First-principles data

formula  space group  case  functional  remark  CBM depth below vacuum [eV]
rhombohedral WSSe  R3m, #160  2D sheet, 2-layer stack  DFT (PBEsol)  doubtful  4.84
BiSb3Se6  -  neutral Se vacancy (site 1 of 6) in a sheet, 20-atom simulation cell  HSE03  -  4.52
zinc-blende AlP(110)  -  t_film = 5.8 Å  RPBE+D3  -  5.06
trigonal AlYO3(11-20)  P3m1, #156  t_film = 9.9 Å  DFT-LDA  -  2.21